crystal & symmetry & method & energy below which phonons contribute half of the electrical resistivity at 77 K [meV] \\
\hline
tetragonal scandium oxide Sc$_2$O & #141 & DFT (r2SCAN) & 21 \\
Ca2Pt3ZnSi4 & P-4m2 & DFT (r2SCAN) & 8.1 \\